Crystal	Symmetry	System	Method	Remark	Result
BeNi	Pm-3m	(110) surface, 5.5 Å film	SevenNet-0 (machine-learned potential)	-	surface energy γ 2.27 J/m^2
Nb2Se3SBr4	Cm	-	rev-vdW-DF2	-	orientationally averaged effective hole mass (harmonic average) 1.598 m_e
ordered Mg0.75Zn0.25O	Pm-3m	neutral zinc vacancy, 32-atom simulation cell	DFT (LDA)	doubtful	total magnetic moment per cell 0.240 Bohr magnetons; max. atomic spin moment m_s 0.013 Bohr magnetons
WSe2	-	V substituting for W in a sheet, 1 in 12	PET-OMAD-S (machine-learned potential)	-	substitution energy E_sub -0.69 eV
ordered Ba0.5Sr0.5F2	R-3m	-	DFT (LDA)	-	formation energy -4.29 eV per atom
intermetallic PdAu3	-	thin (111)-oriented layer, around 9 angstroms thick, outermost gold swapped out for copper	DFT-PBEsol	doubtful	mean density of states in a window of roughly ±0.2 eV centred on E_F 0.361 states/eV per atom
MoWSSe3	P3m1	neutral tungsten vacancy, 24-atom simulation cell	PBE+D3(BJ)	doubtful: the moment doesn't fit the electron count, so bands are partly filled on this k-mesh	total magnetic moment per cell 0.853 Bohr magnetons; max. atomic spin moment m_s 0.128 Bohr magnetons
PdIn	P4/mmm	Hg substituting for In, under +1% of biaxial strain in the (001) plane, 25% Hg	PBEsol+SOC	-	mean density of states in a window of roughly ±0.4 eV centred on E_F 0.422 states/eV per atom